formula & symmetry & theory & calculated smallest direct band-gap energy E_g,dir [eV] & calculated E_g (with SOC) [eV] \\
\hline
LiCaSeI & P6_3mc & HSE06 & 4.53 & 4.00 \\